First-principles data

| Compound | Symmetry | Case | Theory | Result |
|---|---|---|---|---|
| Au1 Na1 S1 | C2/m | (3 1 0) surface | r2SCAN | surface formation energy 0.26 J/m^2 |
| Au1 Bi1 In1 Pt1 | P21/m | - | r2SCAN, intrinsic part, bands filled at 300 K | σSH (r2SCAN, spin ∥ spin current) 359 ħ/e S/cm; intrinsic spin Hall conductivity calculated with r²SCAN 779 ħ/e S/cm |